Computed values

Q: What does PBEsol give for Zn2Mg2SeTe3 in R3m (+2% uniaxial strain along [11-20])?
A: The lowest optical phonon at the zone centre (negative if imaginary) is 28.18 cm⁻¹.

Q: What does PBEsol give for AgRuTi4 in P4/mmm?
A: The lowest optical phonon at the zone centre (negative if imaginary) is 91.32 cm⁻¹, the resistivity from phonons at 300 K (in the basal plane) is 14.26 μΩ cm, the resistivity from phonons at 300 K (along c) is 32.62 μΩ cm, the electron-phonon coupling constant λ is 0.194 and the electrons' mean free path at 300 K is 10.31 nm.

Q: What does PBEsol give for InPdNb3Hf in P1?
A: The lowest optical phonon at the zone centre (negative if imaginary) is 51.67 cm⁻¹.

Q: What does r²SCAN give for V3NbLu4Si4 in I-42m (remark: doubtful)?
A: The lowest optical phonon at the zone centre (negative if imaginary) is 85.13 cm⁻¹.